## Cu₄IrTa [F-43m, No. 216]
hybrid DFT (HSE06) results
bulk modulus: 220 GPa

## Ag₂GeS₂Te [Cmc2₁, No. 36]
MACE-MPA-0 (machine-learned potential) results
bulk modulus: 41 GPa

## GePbPt₅ [P4/mmm, No. 123]
hybrid DFT (HSE06) results
bulk modulus: 199 GPa

## NbSn₄ [I-42m, No. 121]
PET-OMat-S (machine-learned potential) results
bulk modulus: 65 GPa